Calculated properties

Formula & Symmetry & System & Theory & Remark & Mean bond length d_Si–P from the defect Si to its 4 nearest P atoms (64-atom host supercell, 1×1×1 k-mesh) [Å] & Mean bond length d_Mg–P from the defect Mg to its 4 nearest P atoms (64-atom host supercell, 1×1×1 k-mesh) [Å] \\
\hline
zinc-blende indium monophosphide & F$\bar{4}$3m & nearest-neighbor $\mathrm{Mg_{In}}$–$\mathrm{Si_{In}}$ pair, charge 0, Cs symmetry & HSE06 at r2SCAN's lattice & further local modes may be missing & 2.312 & 2.545 \\